DFT results

With AM05, we obtain for HfSiS (P4/nmm) a softest optical mode frequency at q = 0 (negative if unstable) of 101.2 cm-1.
With revTPSS, we obtain for Pd6AlBBi (P-6) (uniaxial [0001] strain of -3.6%) a density of states N(E) averaged over approximately EF ± 0.2 eV of 0.322 states/eV per atom.
With PBE+D3(BJ), we obtain for In2Te3 (R-3m) (under 4.5 GPa pressure) a calculated band gap of 0.00 eV. As measured, In2Te3 (β, F-43m) at ambient pressure has a band gap of 1.02 eV (300 K, indirect, optical).
With RPBE, we obtain for ordered ZnS0.5Se0.5 (P3m1) (+1.5% (0001) biaxial strain) an E(ε) − E(0) of 3.580 meV per atom and a mean in-plane stress σ∥ (positive = tensile) of 1.697 GPa.